Simulation summary

Within DFT-r2SCAN, TiPd4Zn2In [P4/mmm] is found to have a mean interband ε2 from 800 to 2500 nm of 25.